DFT results

[HSE06@PBE] tetragonal GaLiS₂ (I4̄2d, No. 122): calculated bandgap = 3.84 eV [lab value: GaLiS2 (Pna21): band gap = 4.15 eV]
[PBE] monoclinic ordered BaI₁.₂₅Cl₀.₇₅ (Pm, No. 6): calculated bandgap = 3.48 eV